First-principles data

## NbGaF₆ in #149, tantalum on the niobium site, 1 of 6 replaced
HSE results
substitution energy E_sub: -0.84 eV

## Hf₄ZrC₄N in #160, tin on the zirconium site, 1 of 4 replaced
HSE results
substitution energy E_sub: 5.99 eV